Calculations on Ca₄LaO(BO₃)₃ [Cm] (site: Ca1) with a calculation of Eu²⁺'s light (r2SCAN+U ΔSCF and a learned potential's force constants) yield a spectral width of Eu(II) luminescence at room temperature of 545 meV.

Calculations on γ-Ca₂SiO₄ with a calculation of Eu²⁺'s light (r2SCAN+U ΔSCF and a learned potential's force constants) yield a spectral width of Eu(II) luminescence at room temperature of 327 meV.